DFT results

Formula  Space group  System  Theory  Maximum p-type power factor at 600 K (τ = 10 fs) [μW/(cm K²)]  Doping-optimized p-type power factor along the most favorable axis at 600 K for a 10 fs scattering time [μW/(cm K²)]  p-type PF_best/PF_worst at 600 K and the optimal doping for the best axis
Cd4ZnS5  Cmc21  temperature: 600, bands: hse06, doping: 21  Boltzmann transport at a constant relaxation time (r2SCAN's bands fitted to HSE06's, with spin-orbit coupling)  28.2  34.0  2.0